LaCoSi [I41md] by r²SCAN → magnetization M 0.00 μB per atom
Cr3O4 (chromium oxide) [I41/amd] by r²SCAN → magnetization M 0.00 μB per atom
YbAuIn4 intermetallic [Cmcm] by r²SCAN → volumetric mass density 9.50 g/cm3, energy above the convex hull of competing phases 35 meV atom⁻¹, cohesive energy of the solid 2.93 eV atom⁻¹, density of states at the Fermi level 0.34 per eV per atom
I4O10 [P-1] by r2SCAN+D4 → formation energy -0.20 eV atom⁻¹ [experiment: I2O5 (P21/c): formation enthalpy = -158.07 kJ/mol (298 K)]